According to EAM (force field), Fe4Co3Ni (space group I4/mmm, #139) has a lowest Γ-point phonon frequency excluding acoustic modes (imaginary reported as negative) of 140.4 1/cm.
At the PET-MAD-S 1.6 (machine-learned potential) level, Cd3PAs (space group Cmme, #67) shows a lowest Γ-point phonon frequency excluding acoustic modes (imaginary reported as negative) of -59.54 1/cm.